DFT results

[HSE] wurtzite GaN (P63mc), Ca on Ga's site next to interstitial Li, charge +1, spin 1/2, about Cs symmetry, nucleus: Ga with 4 N at 1.93 to 1.95 Å, 3.27 Å from the atom with the most spin: quadrupole coupling eQVzz/h of ⁶⁹Ga = -4.35 MHz, field-gradient asymmetry η = 0.81, net spin on the atom (in its Voronoi cell) = -0.003 electrons, net s spin on the atom (in its PAW sphere) = -0.001 electrons, net p spin on the atom (in its PAW sphere) = -0.001 electrons